{"formula": "SiOCH model surface of methylated a-SiO2 (2.8 Si-CH3/nm², 1.4 OH/nm²)", "case": "reaction O-[C3H9Si]* + Ir(MeCp)(chd) → O-Ir(chd)* + [C3H9Si]MeCp (Ir(MeCp)(chd) = (1,3-cyclohexadiene)(methylcyclopentadienyl)iridium) at a full inhibitor layer of (dimethylamino)trimethylsilane (bound by SiMe3(NMe2) + H* → SiC3H9* + C2H7N; 0.7 per nm²), 1.45 nm² cell", "xc": "r²SCAN+rVV10", "remark": "one patch of a glass that a learned potential made; the slab may have a lower form", "Bader charge of the reacting O atom at the transition state [e]": -1.59, "Bader charge of the reacting Si atom at the transition state [e]": 2.91, "Bader charge of the reacting Ir atom at the transition state [e]": 0.63, "Bader charge of the reacting C atom at the transition state [e]": -0.55}
{"formula": "Ru(0001), with a quarter layer of O in hcp hollows (2×2)", "case": "bis(ethylcyclopentadienyl)ruthenium adsorbed on a full inhibitor layer of aniline (bound by aniline → C6H6N* + ½ H2; 4.0 per nm²), less one molecule per cell,, 1.76 nm² cell, gas at 10 Pa", "xc": "transition-state theory on r²SCAN+rVV10", "remark": "not checked against measurements; with estimated vibrations", "base-10 logarithm of the equilibrium fractional coverage of the intact adsorbate at 250 °C, without reactions": -6.8}
{"formula": "bare amorphous HfO2 surface", "case": "(cyclopentadienyl)tris(dimethylamido)hafnium adsorbed, 1.19 nm² cell, gas at 10 Pa", "xc": "transition-state theory on rev-vdW-DF2//r²SCAN+rVV10", "remark": "this method missed its lab check on desorption; crowded by its periodic images; one patch of a glass that a learned potential made", "base-10 logarithm of the equilibrium fractional coverage of the intact adsorbate at 250 °C, without reactions": 0.0}
{"formula": "bare W(110)", "case": "reaction Mo(cht)(CO)3 → Mo(cht)(CO)2* + CO* (Mo(cht)(CO)3 = tricarbonyl(cycloheptatriene)molybdenum) at a full inhibitor layer of butanal (bound by butanal → C4H7O* + ½ H2; 4.0 per nm²), 1.48 nm² cell", "xc": "rev-vdW-DF2//r²SCAN+rVV10", "remark": "not checked against measurements; from a constrained structure, not a true saddle; the inhibitors move aside, over an unknown barrier", "apparent barrier (transition state vs. separated reactants) [eV]": 1.55, "activation energy from the adsorbed state [eV]": 1.99, "change in transition-state energy on inhibition, inhibited minus uninhibited, most favourable site on each surface [eV]": 6.77}